First-principles data

Formula  System  Functional  Remark  Result
hydroxylated α-Al$_{2}$O$_{3}$(0001), with 15.3 bridging OH per nm²  reaction OH* + N2H4 → NHNH2* + H2O (surface group's replacement), slab area 1.37 nm² per cell  HSE06-D3(BJ)//r²SCAN+rVV10  not checked against measurements; a higher saddle may lie on the way; the path ends above the lowest product, and the step's own rise may be far lower; the product isn't quite the equation's  overall barrier (largest rise from any state to a later one, desorption included) 3.56 eV
outward diffusive transport of O at the mixed Ni–Si termination of NiSi(010)  b < a < c setting, least strongly bound atom of a 10.4 nm⁻² O adlayer (6/cell), the rest staying adsorbed, lowest-energy site 2.15–4.3 Å deep → lowest-energy site ≤ 2.15 Å deep  rev-vdW-DF2  not checked against measurements  overall barrier (without zero-point energy) 0.30 eV; zero-point correction to the barrier -0.02 eV; rate prefactor (300 °C) 7e+12 s⁻¹
hydroxylated monoclinic HfO$_{2}$(-111) with 2.3 terminal and 2.3 bridging OH/nm²  reaction O-H* + VO(OiPr)3 → O-VO(OiPr)2* + iPrOH (first ligand exchange), periodic surface cell, 1.31 nm²  RPBE//r²SCAN+rVV10  r2SCAN+rVV10 missed its lab check on barriers; includes a rearrangement after desorption  overall barrier (largest rise from any state to a later one, desorption included) 1.01 eV